Computed values

PBE0-D3(BJ)/SMD//B3LYP-D4 predicts that the Si–Ge bond-breaking reaction in the etching of SiGe by aqueous OH⁻ with N(CH3)4⁺, modeled by the SiH2(OH)-GeH3 cluster (3 further explicit waters, etchant at 1 mol/L, its parts already together, associative path) (remark: this method missed its lab check) has a G_rel of the reactant complex (RC) at 25 °C, with the infinitely separated reactants set to zero of -24.5 kJ/mol, a relative Gibbs energy of TS1 (Si-O bond forming and H transfer, 25 °C, separated reactants taken as zero) of 27.2 kJ/mol, a relative free energy ΔG of the adduct IM1 at 25 °C (separated reactants taken as zero) of 1.1 kJ/mol, a Gibbs free energy of TS2 (Si–Ge bond cleavage) relative to the separated reactants at 25 °C of 3.3 kJ/mol, a free energy of intermediate 2, with the bond cleaved and a new group on the centre, relative to the isolated reactants at 25 °C of -35.9 kJ/mol and a Gibbs free energy of TS3 (H transfer) relative to the separated reactants at 25 °C of -23.0 kJ/mol. r2SCAN-D4/SMD//B3LYP-D4 gives the reaction Si(CH2Cl)(CH3)2-OSiH3 + OH⁻ (aqueous Si–O cleavage, cluster model for silylated oxides or low-k films) (3 further explicit waters, etchant at 1 mol/L, associative path) (remark: this method missed its lab check) a G_rel of the reactant complex (RC) at 25 °C, with the infinitely separated reactants set to zero of 29.2 kJ/mol, a relative Gibbs energy of TS1 (Si-O formation, 25 °C, separated reactants taken as zero) of 63.2 kJ/mol, a free energy of the adduct intermediate relative to the isolated reactants at 25 °C of 52.2 kJ/mol, a Gibbs free energy of TS2 (Si–O bond cleavage) relative to the separated reactants at 25 °C of 57.6 kJ/mol and a Gibbs free energy change from the separated reactants to the product complex at 25 °C of -5.4 kJ/mol. ωB97M-V/C-PCM//B3LYP-D4 gives Ta–N bond scission by HCl(aq) in the TaO(OH)2-NHTaO(OH)2 cluster model of an oxidized Ta nitride surface (3 further explicit waters, etchant at 1 mol/L, its parts already together, a path on which the metal first binds the new group) (remark: this method missed its lab check; includes the metal's uptake of water; the metal may hold too few waters; forms with a further bridge, which can be much lower, were left out) a G_rel of the reactant complex (RC) at 25 °C, with the infinitely separated reactants set to zero of -149.5 kJ/mol, a relative Gibbs energy of TS1 (Ta-Cl formation, 25 °C, separated reactants taken as zero) of -151.3 kJ/mol, a relative Gibbs energy ΔG of the intermediate (bond uncleaved, incoming non-water group bound to the metal, 25 °C, separated reactants as zero) of -181.1 kJ/mol, a G(TS2) − G(separated reactants) for Ta–N bond breaking with H transfer at 25 °C of -123.9 kJ/mol and a Gibbs free energy change from the separated reactants to the product complex at 25 °C of -227.5 kJ/mol. ωB97M-V/C-PCM//B3LYP-D4 predicts that peroxyacetic acid/HF oxidation of the Si-H bond in the SiGe cluster model SiH(GeH3)2-H, in water (3 further explicit waters, etchant at 1 mol/L, its parts already together, one-step oxidation) (remark: this method missed its lab check) has a G_rel of the reactant complex (RC) at 25 °C, with the infinitely separated reactants set to zero of 48.2 kJ/mol, a relative Gibbs free energy of the TS (separated reactants = 0, 25 °C, forms Si-O and H-O, breaks Si-H and O-O, transfers 4 H) of 145.1 kJ/mol and a Gibbs free energy change from the separated reactants to the product complex at 25 °C of -389.8 kJ/mol. ωB97M-V/C-PCM//B3LYP-D4 gives ethylenediamine-mediated hydrolysis of the organosilicate low-k model compound Si(OSiH3)2(OH)–CH3 at its Si–C bond in aqueous medium (3 further explicit waters, etchant at 1 mol/L, associative path) (remark: this method missed its lab check) a G_rel of the reactant complex (RC) at 25 °C, with the infinitely separated reactants set to zero of 12.7 kJ/mol, a relative Gibbs energy of TS1 (Si-O bond forming and H transfer, 25 °C, separated reactants taken as zero) of 57.7 kJ/mol, a free energy of the adduct intermediate relative to the isolated reactants at 25 °C of 42.4 kJ/mol, a G(TS2) − ΣG(isolated reactants) for Si–C bond breaking with H transfer at 25 °C of 152.6 kJ/mol and a Gibbs free energy change from the separated reactants to the product complex at 25 °C of -84.5 kJ/mol. r2SCAN-D4/SMD//B3LYP-D4 gives the H3PO4-aided breaking of the Si-Si bond by H2O under aqueous conditions in silicon modeled as the cluster SiH(OH)2-SiH3 (3 further explicit waters, etchant at 1 mol/L, direct path with no adduct) (remark: this method missed its lab check) a G_rel of the reactant complex (RC) at 25 °C, with the infinitely separated reactants set to zero of 11.2 kJ/mol, a ΔG‡ relative to separated reactants (Si-O forming, Si-Si breaking, 2 H transfers, 25 °C) of 94.0 kJ/mol and a Gibbs free energy change from the separated reactants to the product complex at 25 °C of -96.1 kJ/mol. ωB97M-V/SMD//B3LYP-D4 gives HF attack on an InF2(H2O)-OIn(OH)2(H2O) cluster representing In2O3 with In–O bond rupture in aqueous medium (3 further explicit waters, etchant at 1 mol/L, a path on which the metal first binds the new group) (remark: this method missed its lab check; includes the metal's uptake of water; the metal may hold too few waters; forms with a further bridge, which can be much lower, were left out) a G_rel of the reactant complex (RC) at 25 °C, with the infinitely separated reactants set to zero of -86.4 kJ/mol, a relative Gibbs energy of TS1 (In-F formation, 25 °C, separated reactants taken as zero) of -52.6 kJ/mol and a Gibbs free energy change from the separated reactants to the product complex at 25 °C of -71.8 kJ/mol. ωB97M-V/C-PCM//B3LYP-D4 predicts that the aqueous cleavage of the Si-O bond of Si(OH)2F-OH by two HF (3 further explicit waters, etchant at 1 mol/L, its parts already together, associative path) (remark: this method missed its lab check) has a G_rel of the reactant complex (RC) at 25 °C, with the infinitely separated reactants set to zero of 21.4 kJ/mol, a free energy of TS1 with respect to the isolated reactants at 25 °C (Si–F formation with 4 H transfers) of 53.1 kJ/mol, a free energy of the adduct intermediate relative to the isolated reactants at 25 °C of 16.6 kJ/mol, a Gibbs free energy of TS2 (Si–O bond cleavage) relative to the separated reactants at 25 °C of 25.5 kJ/mol and a Gibbs free energy change from the separated reactants to the product complex at 25 °C of -2.4 kJ/mol. ωB97M-V/SMD//B3LYP-D4 gives hydrolysis of the Hf–O bond in the HfO2 cluster model Hf(OH)3-OHf(OH)3 by H2O in aqueous solution (6 further explicit waters, in pure water, hydrolysis) (remark: this method missed its lab check; includes the metal's uptake of water; the metal may hold too few waters; forms with a further bridge, which can be much lower, were left out) a G_rel of the reactant complex (RC) at 25 °C, with the infinitely separated reactants set to zero of -129.1 kJ/mol, a ΔG(separated reactants → TS) at 25 °C for Hf–O rupture of -79.5 kJ/mol and a Gibbs free energy change from the separated reactants to the product complex at 25 °C of -106.1 kJ/mol. LC-ωPBE-D3(BJ)/SMD//B3LYP-D4 predicts that the Si-O bond-breaking step in wet etching of Al silicate by aqueous HF2⁻ (cluster model SiF3-OAl(OH)2(H2O)) (3 further explicit waters, etchant at 1 mol/L, associative path) (remark: this method missed its lab check; includes the metal's uptake of water; the metal may hold too few waters; forms with a further bridge, which can be much lower, were left out) has a G_rel of the reactant complex (RC) at 25 °C, with the infinitely separated reactants set to zero of -12.3 kJ/mol, a relative Gibbs energy of TS1 (Si-F formation, 25 °C, separated reactants taken as zero) of 2.2 kJ/mol, a relative free energy ΔG of the adduct IM1 at 25 °C (separated reactants taken as zero) of -27.1 kJ/mol, a ΔG of the second intermediate vs. separated reactants (adduct, 25 °C) of -20.9 kJ/mol, a G_rel of TS3 (forming Si···F bond, 2 H transfers, zero at separated reactants, 25 °C) of 3.9 kJ/mol and a Gibbs free energy change for forming the third intermediate (adduct) from the isolated reactants at 25 °C of -49.0 kJ/mol. ωB97M-V/C-PCM//B3LYP-D4 gives aqueous-phase Si–H hydrolysis of SiH(OH)2-H by H2O (3 further explicit waters, in pure water, associative path) (remark: this method missed its lab check) a G_rel of the reactant complex (RC) at 25 °C, with the infinitely separated reactants set to zero of 10.6 kJ/mol, a free energy of the adduct intermediate relative to the isolated reactants at 25 °C of 86.1 kJ/mol, a ΔG(separated reactants → TS2) for Si–H bond cleavage with transfer of H at 25 °C of 106.4 kJ/mol and a Gibbs free energy change from the separated reactants to the product complex at 25 °C of -83.9 kJ/mol. ωB97M-V/C-PCM//B3LYP-D4 gives the aqueous oxidation of the Si-Ge bond of SiH3-GeH3 (a cluster model of SiGe) by ClO⁻ (3 further explicit waters, etchant at 1 mol/L, one-step oxidation) (remark: this method missed its lab check) a G_rel of the reactant complex (RC) at 25 °C, with the infinitely separated reactants set to zero of 36.3 kJ/mol, a Gibbs energy of the transition state relative to the separated reactants (Si-O forms, Ge-O forms, Si-Ge breaks and O-Cl breaks, 25 °C) of 58.8 kJ/mol and a Gibbs free energy change from the separated reactants to the product complex at 25 °C of -379.4 kJ/mol. r2SCAN-D4/SMD//B3LYP-D4 predicts that the cleavage of the Si-H bond of SiH(CH3)2-H (a cluster model of hydrogen-rich SiC or SiCO) by HF2⁻ in aqueous solution (3 further explicit waters, etchant at 1 mol/L, direct path with no adduct) (remark: this method missed its lab check) has a G_rel of the reactant complex (RC) at 25 °C, with the infinitely separated reactants set to zero of 28.2 kJ/mol, a Gibbs free energy of activation for Si–F bond formation, Si–H bond cleavage and H transfer at 25 °C relative to the separated reactants of 77.5 kJ/mol and a Gibbs free energy change from the separated reactants to the product complex at 25 °C of -50.3 kJ/mol. ωB97M-V/SMD//B3LYP-D4 gives the aqueous cleavage of the Si-N bond of SiH(OH)2-NHSiH3 (a cluster model of silicon nitride) by HF with HCl (3 further explicit waters, etchant at 1 mol/L, its parts already together, associative path) (remark: this method missed its lab check) a G_rel of the reactant complex (RC) at 25 °C, with the infinitely separated reactants set to zero of 5.2 kJ/mol, a relative Gibbs energy of TS1 (Si-F bond forming and H transfer, 25 °C, separated reactants taken as zero) of 22.2 kJ/mol, a free energy of the adduct intermediate relative to the isolated reactants at 25 °C of -29.2 kJ/mol, a Gibbs free energy of TS2 (Si–N bond cleavage) relative to the separated reactants at 25 °C of -23.3 kJ/mol and a Gibbs free energy change from the separated reactants to the product complex at 25 °C of -77.4 kJ/mol. r2SCAN-D4/SMD//B3LYP-D4 predicts that hydrolysis of the Zr–O bond in the ZrO2 cluster model Zr(OH)3-OZr(OH)3 by H2O in aqueous solution (2 further explicit waters, in pure water, hydrolysis) (remark: this method missed its lab check; includes the metal's uptake of water; the metal may hold too few waters; forms with a further bridge, which can be much lower, were left out) has a G_rel of the reactant complex (RC) at 25 °C, with the infinitely separated reactants set to zero of -61.0 kJ/mol and a Gibbs free energy change from the separated reactants to the product complex at 25 °C of -16.6 kJ/mol. ωB97M-V/C-PCM//B3LYP-D4 gives Ti–N bond scission by HF(aq) in the TiF3-NH2 cluster model of an oxidized Ti nitride surface (3 further explicit waters, etchant at 1 mol/L, a path on which the metal first binds the new group) (remark: this method missed its lab check; includes the metal's uptake of water; the metal may hold too few waters) a G_rel of the reactant complex (RC) at 25 °C, with the infinitely separated reactants set to zero of -106.8 kJ/mol, a relative Gibbs energy of TS1 (Ti-F bond forming and H transfer, 25 °C, separated reactants taken as zero) of -71.7 kJ/mol, a relative Gibbs energy ΔG of the intermediate (bond uncleaved, incoming non-water group bound to the metal, 25 °C, separated reactants as zero) of -140.7 kJ/mol, a Gibbs free energy of TS2 (Ti–N bond cleavage) relative to the separated reactants at 25 °C of -76.0 kJ/mol and a Gibbs free energy change from the separated reactants to the product complex at 25 °C of -148.4 kJ/mol.